Computed values

C4H3F2N (space group Pbca), at 3 GPa by rVV10 → orientationally averaged effective hole mass (harmonic average) 1.873 m_e
AuInS2 (space group P42/m), -0.5% biaxial strain in the (001) plane by LAK (remark: doubtful) → orientationally averaged effective hole mass (harmonic average) 1.596 m_e
Ti2GeSiO8 (space group I-4), on the lattice of Hf2GeSiO8 by r2SCAN (remark: doubtful) → orientationally averaged effective hole mass (harmonic average) 1.788 m_e
WMoSSe3 (space group P21/m), at 0.5 GPa by GFN1-xTB (tight binding) (remark: doubtful: it relaxed to a cell whose proportions differ from the given one's by over 8%) → orientationally averaged effective hole mass (harmonic average) 0.875 m_e
C4H20B4Cl2P2O6 (space group P-1) by r²SCAN+D3(BJ) (remark: doubtful) → orientationally averaged effective hole mass (harmonic average) 4.053 m_e
Hf4Sr3BaO12 (space group Amm2) by r2SCAN (remark: doubtful) → orientationally averaged effective hole mass (harmonic average) 1.940 m_e
K5CuO2Te (space group P4/mmm) by PBEsol (remark: doubtful) → orientationally averaged effective hole mass (harmonic average) 2.698 m_e
RhRbSe2 (space group R-3m) by TASK → orientationally averaged effective hole mass (harmonic average) 1.034 m_e
chalcopyrite AlCuTe2, uniaxially strained by -2.25% along [001], zero transverse strain by PBEsol+D3 → orientationally averaged effective hole mass (harmonic average) 0.257 m_e
Cu2InGaS4 (space group I-42m), at 3 GPa by mBJ → orientationally averaged effective hole mass (harmonic average) 0.699 m_e
C34H20F4O2 (space group P-1) by r²SCAN+rVV10 (remark: doubtful) → orientationally averaged effective hole mass (harmonic average) 2.090 m_e
Rb8SeSTe2 (space group P2/m) by PBEsol (remark: doubtful) → orientationally averaged effective hole mass (harmonic average) 2.395 m_e
C16H12N8S2 (space group P-1) by r²SCAN+D3(BJ) (remark: doubtful) → orientationally averaged effective hole mass (harmonic average) 3.625 m_e
PNO2F6 (space group C2/m), -1% (001) biaxial strain by r²SCAN+D3(BJ) (remark: doubtful) → orientationally averaged effective hole mass (harmonic average) 8.838 m_e
TaYN2O (space group Pmc21) by r²SCAN+rVV10 → orientationally averaged effective hole mass (harmonic average) 0.905 m_e
TiLiRbF6 (space group P312) by HSE06 (remark: doubtful) → orientationally averaged effective hole mass (harmonic average) 6.361 m_e
cubic BaZrO3 (space group Pm-3m) by vdW-DF-C09 (remark: doubtful) → orientationally averaged effective hole mass (harmonic average) 1.171 m_e
Al3InBP5 (space group R3m) by LDA → orientationally averaged effective hole mass (harmonic average) 0.334 m_e
cubic perovskite SrSiO3, -0.5% (001) biaxial strain by HSE06 (remark: doubtful) → orientationally averaged effective hole mass (harmonic average) 0.856 m_e
C4H10N2O4 (space group Pccn) by r²SCAN+D3(BJ) (remark: doubtful) → orientationally averaged effective hole mass (harmonic average) 6.555 m_e
double perovskite TaLa2NaO6, +2.4% (100) biaxial strain by mTASK (remark: doubtful) → orientationally averaged effective hole mass (harmonic average) 3.572 m_e
Na2ZnBr4 (space group Cmmm), +1% biaxial strain in the (001) plane by r2SCAN (remark: doubtful) → orientationally averaged effective hole mass (harmonic average) 1.190 m_e
Nb2MoO8 (space group Cmm2), +2% biaxial strain in the (001) plane by r2SCAN → orientationally averaged effective hole mass (harmonic average) 2.428 m_e, average in-plane stress (tensile positive) 9.253 GPa
AlLaB2O6 (space group R-3) by PBEsol → orientationally averaged effective hole mass (harmonic average) 2.555 m_e
Ag4TeO4S (space group P213) by PBEsol → orientationally averaged effective hole mass (harmonic average) 3.714 m_e
kesterite-type ZnCu2GeS4 by r2SCAN → orientationally averaged effective hole mass (harmonic average) 0.472 m_e, VRH shear modulus G 37.65 GPa, polycrystalline Young's modulus (Hill) 98.09 GPa, c11 113.5 GPa, c12 66.42 GPa
TiTlLiF6 (space group P312) by PBEsol → orientationally averaged effective hole mass (harmonic average) 1.212 m_e
Sr2Nb2O7 (space group Cmc21), -2.4% uniaxial strain along [001] by PBEsol (remark: doubtful) → orientationally averaged effective hole mass (harmonic average) 2.493 m_e
Na8SF6 (space group R-3), at the lattice parameters of Ag8SF6 by PBEsol (remark: doubtful) → orientationally averaged effective hole mass (harmonic average) 4.787 m_e
HfSrBaS4 (space group Cmmm), biaxially strained by +1% in the (001) plane, cell otherwise fixed by BLYP (remark: doubtful) → orientationally averaged effective hole mass (harmonic average) 0.885 m_e
Sr3Al2O6 (space group I4/mmm), +1.2% biaxial strain in the (100) plane by PBEsol → orientationally averaged effective hole mass (harmonic average) 1.061 m_e, energy relative to the unstrained structure 1.960 meV/atom, average in-plane stress (tensile positive) 2.058 GPa
cubic perovskite TaNaO3 by LDA (VWN) (remark: doubtful) → orientationally averaged effective hole mass (harmonic average) 1.612 m_e